Simulation summary

With r²SCAN, we obtain for the (110) surface plane of fluorite-type radium difluoride a surface energy of 0.41 J/m².

With r2SCAN+U, we obtain for the (10-12) surface plane of 4H-BaSrMn2O6 a surface energy of 1.17 J/m².